At the rev-vdW-DF2 level, the reaction 2 CoCp(CO)2(g) + 9 AlH3(N(CH3)3)(g) → Co2Al9(s) + 2 CpH(g) + 9 N(CH3)3(g) + 4 CO(g) + 25/2 H2(g) (remark: this method missed its lab check, putting depositions too far uphill) shows a reaction energy (electronic) of -0.01 eV, a Gibbs free energy change at 200 °C for gaseous reactants and products each at 1 bar of -10.30 eV, a Gibbs free energy change at 300 °C for gaseous reactants and products each at 1 bar of -12.30 eV and a Gibbs free energy change at 400 °C for gaseous reactants and products each at 1 bar of -14.31 eV.
According to r2SCAN+rVV10, one In atom on a perfect, vacancy-free 1H-MoSe2 ML sheet (freestanding) (remark: not checked against measurements) has an Eb for penetration through the sheet, from the landing site of 4.84 eV.
At the one-shot HSE06 on r2SCAN+rVV10 orbitals and geometries level, a free-standing ZrO2 slab (parent phase: polar orthorhombic Pca21, orientation: (011), cation layers: 8) (polar direction c, 38 Å² surface cell with 2 H⁺ attached to the negative face and 2 OH⁻ to the positive face) (remark: not checked against measurements; sensitive to the arrangement of H; the k-mesh can miss a band edge) shows an ionisation energy of the positively polarised face of 6.55 eV, an ionisation energy I of the surface with negative bound charge of 5.99 eV, an electron affinity of the positive polar surface of 1.63 eV, an electron affinity χ of the negatively poled surface of 1.07 eV and a calculated Eg (counting any surface states) of 4.92 eV.
At the PBE0-D3(BJ)//ωB97X-D3(BJ) level, the gas-phase dissociation AlI → Al + I (remark: not checked against measurements) shows a D_0 of 3.67 eV.
According to PBE0-D3(BJ)/SMD//B3LYP-D4 with no outer waters, the aqueous conversion of [In(NH3)3(H2O)3]³⁺ (octahedral, singlet) to [In(NH3)3(H2O)4]³⁺ (pentagonal bipyramidal, singlet) (atom balance closed with H2O(liq)) (remark: not checked against measurements) has a standard free energy change ΔG° at 25 °C of 25.6 kJ/mol.
According to transition-state theory on HSE06-D3(BJ)//r2SCAN+rVV10, the reaction Mo(CO)5* + H2 → Mo(CO)5(H2) (which leaves the surface) on AlN(0001), with NH2 on three in four of the top Al atoms and NH3 on the rest, carrying the product of Mo(CO)6 → Mo(CO)5* + CO (1.00 nm² surface unit cell, gas-phase pressure of 10 Pa) (remark: not checked against measurements; the polar slab has an unscreened field) has a log10(r_net / s⁻¹) per site at 150 °C, competing reactions neglected of -6.7, a log10(r_net / s⁻¹) per site at 250 °C, competing reactions neglected of -4.6, a log10(r_net / s⁻¹) per site at 350 °C, competing reactions neglected of -3.1 and a log10(r_net / s⁻¹) per site at 450 °C, competing reactions neglected of -2.0.
At the transition-state theory on PBEsol with r2SCAN+rVV10's prefactor level, a Cu monomer on Pt(111) (remark: the same calculation in r2SCAN+rVV10 missed its lab check on barriers) shows a single-path hopping rate in the most favourable direction at 25 °C of 1.4e+09 s⁻¹, a single-path hopping rate in the most favourable direction at 100 °C of 6.2e+09 s⁻¹, a single-path hopping rate in the most favourable direction at 250 °C of 3.5e+10 s⁻¹ and a single-path hopping rate in the most favourable direction at 400 °C of 9.1e+10 s⁻¹.
At the LDA level, wurtzite GaN with 8.33% Y on the cation sublattice (fully relaxed, one Ga44Y4N48 SQS, uniform switching through the layered hexagonal (P6_3/mmc) structure) (remark: not checked against measurements) shows a ΔEsw (switching barrier) of 406.8 meV per formula unit and a ΔE between final and initial polarization states, E_final − E_initial, with dopants kept on their original sites of 0.3 meV per formula unit.
At the scalar-relativistic CCSD(T) level, an isolated pair of neutral S and Zr atoms (lowest electronic state found, relative to the separate atoms) (remark: not checked against measurements) shows a pair potential V(r) at r = 0.2 Å of 11615.2 eV, a pair potential V(r) at r = 0.25 Å of 7109.0 eV, a pair potential V(r) at r = 0.3 Å of 4647.9 eV, a pair potential V(r) at r = 0.35 Å of 3223.6 eV, a pair potential V(r) at r = 0.4 Å of 2328.9 eV and a pair potential V(r) at r = 0.45 Å of 1672.5 eV.
According to rev-vdW-DF2, adsorbed C atom on CO-precovered Mo(110), CO precoverage 7.1 × 10¹⁴ cm⁻² (lateral cell area: 1.12 nm²) (remark: the layer rearranges into a higher form than its reference, and a lower one may exist) has a net adsorbate charge (Bader partitioning of the electron density) of -1.35 e, a change in surface work function after adsorption of -0.21 eV and a largest harmonic frequency of the adsorbed species of 812 cm-1.
At the ωB97M-V//ωB97X-D3(BJ) level, gaseous SnH3(CF3) (name: trihydrido(trifluoromethyl)tin) shows an rms radius of the hole orbital for vertical ionization of 1.8 Å.
At the transition-state theory on r2SCAN-D4//PBE0-D3(BJ) with Lindemann falloff level, the gas-phase reaction Al(EtCp) → Al(CH3) + cyclo[C(CH2)CHCHCHCH] (remark: the same calculation in ωB97M-V missed its lab check on main-group rates; the saddle lies below the separated products) shows a log10 of the rate constant in s⁻¹ at 300 °C in 100 Pa of N2 of -8.0.
At the scalar-relativistic Hartree-Fock level, the Cd + Os system (two neutral atoms in free space) (ΔE = E_pair − ΣE_atom, lowest electronic state identified) (remark: not checked against measurements) shows a pair potential V(r) at r = 0.4 Å of 8106.8 eV, a pair potential V(r) at r = 0.45 Å of 5606.6 eV, a pair potential V(r) at r = 0.5 Å of 3992.9 eV, a pair potential V(r) at r = 0.6 Å of 2181.9 eV, a pair potential V(r) at r = 0.7 Å of 1253.5 eV and a pair potential V(r) at r = 0.8 Å of 734.2 eV.
At the r2SCAN level, an O atom (bonded to 1 Ga and 2 Zn at 1.82 to 1.90 Å) in a-InGaZnO (In:Ga:Zn = 1:2:1) (quenched structure 1, no defects) (remark: such values missed their lab check; a learned potential made the glass) shows a ¹⁷O C_Q of 5.05 MHz and a quadrupolar asymmetry parameter ηQ of 0.21.
At the rev-vdW-DF2//r2SCAN+rVV10 level, the reaction HfCpCl3 → C5H4Cl3Hf* + H* (by C-H scission; HfCpCl3 = trichloro(cyclopentadienyl)hafnium) at a full inhibitor layer of butanethiol (bound by BuSH → C4H9S* + ½ H2; 5.7 per nm²) on bare (0001) face of ruthenium (slab cell with a surface area of 1.57 nm²) (remark: not checked against measurements; from a constrained structure, not a true saddle; the inhibitors move aside, over an unknown barrier) shows a transition-state energy referenced to the reactants at infinite separation of 5.31 eV, an Ea from the adsorbed state of 5.75 eV and an inhibitor-induced shift in transition-state energy (inhibited minus uninhibited surface, each at its best site) of 7.29 eV.
According to r2SCAN, interstitial-type H defect near the boundary of non-crystalline Al2O3 on non-crystalline InGaZn4O7 (within amorphous Al2O3, 0.8 Å off interface 1, attached to 1 O in charge state q = +1, to 1 Ga in charge state q = -1) (remark: one site in one model; one charge is only metastable; includes a wider rearrangement of the stack; the same calculation in HSE06 missed its lab check) has a thermodynamic transition level ε(+1/-1) relative to the valence band maximum of amorphous InGaZn4O7 of 2.09 eV.
According to rev-vdW-DF2, the reaction ScCpCl* → ScCl* + (Cp)* on Al/Sc-terminated Al3Sc(111) (remark: this method missed its lab check; DFT didn't follow the whole path) has a forward activation barrier from the adsorbed reactant of 1.63 eV.
At the r2SCAN level, hexagonal wurtzite AlN with a cation-site Si fraction of 4.17% and an anion-site C fraction of 4.17% (cell and ions relaxed to zero stress, single Al46Si2C2N46 SQS cell) (remark: not checked against measurements) shows an a of 3.107 Å and a c-axis lattice constant of 4.980 Å.
According to PBEsol on r2SCAN geometries, a single interstitial Al atom in a-Ru46W28N26 (inserted into the largest voids, then relaxed, average over sites) (remark: not checked against measurements; a learned potential made the glass; the glass settled further at some sites) has a formation energy in the Al-rich limit (bulk Al reference) of -0.68 eV.
At the rev-vdW-DF2 level, Ni(CH3N(CH3)CH2CHN(CH3)CH3)Cl2 adsorbed on the Ni(111) surface (remark: this method missed its lab check; some starts fell apart, so it may be short-lived) shows a formation energy w.r.t. Ni(s) + CH4(g) + NH3(g) + HCl(g) + H2(g) of 2.95 eV.
At the scalar-relativistic MP2 level, the Ne + I system (two neutral atoms in free space) (ΔE = E_pair − ΣE_atom, lowest electronic state identified) (remark: not checked against measurements) shows a pair potential V(r) at r = 0.2 Å of 9516.3 eV, a pair potential V(r) at r = 0.25 Å of 5864.1 eV, a pair potential V(r) at r = 0.3 Å of 3888.6 eV, a pair potential V(r) at r = 0.35 Å of 2716.5 eV, a pair potential V(r) at r = 0.4 Å of 1939.8 eV and a pair potential V(r) at r = 0.45 Å of 1401.8 eV.
At the r2SCAN+rVV10 level, a C atom (in C2H5S; bonded to 2 H, C and S) of reacted EtSH (split into C2H5S (on Hf) and H (on O)) on clean m-HfO2(-111) (adsorbed at an areal density of 0.76/nm²) (remark: other products may be lower) shows a bond length d(C-H) of 1.09 Å, a bonded C–C distance of 1.52 Å, a bond length d(C-S) of 1.83 Å and a height z (z = 0 at the top heavy atom of the adsorbate-free surface) of 2.3 Å.
According to PBEsol, polar orthorhombic (Pca21) Hf0.5Zr0.5O2 with Sc on 12.5% of the cation sites and compensating vacancies on 3.12% of the O sites (one Hf14Zr14Sc4O62 quasi-random supercell as a single-domain (001) film, equibiaxial strain of 0%, Voigt axes set with 1 on the long axis and 3 on the polarization vector counted from the fluorite structure) (remark: not checked against measurements) has a stress-form piezoelectric constant (e31) of 0.42 C m⁻², a stress-form piezoelectric constant (e32) of -1.30 C m⁻², a stress-form piezoelectric constant (e15) of 0.07 C m⁻² and a stress-form piezoelectric constant (e24) of 0.81 C m⁻².
According to HSE06 on r2SCAN geometries, an O atom (bonded to 2 In and 2 Ga; 3.98 Å from the defect) at interstitial H (charge -1; as H on metal; nearest metals Ga at 1.6 Å, In at 2.1 Å, In at 2.7 Å, Zn at 3.3 Å and In at 3.4 Å) in a-InGaZnO4 (remark: such values missed their lab check; a learned potential made the glass; usually not the lowest form at this charge) has a ¹⁷O C_Q of 2.51 MHz.